DFT results

HSE06 (CP2K, on relaxed structures) run on S hopping along Si²⁺-O-Si⁴⁺ at a Si(001)/SiO2 interface, model A (across 29: Si-O-Si 171°) finished: formation energy with the atom's chemical potential taken in crystalline Si = 1.39 eV, Em = 0.659 eV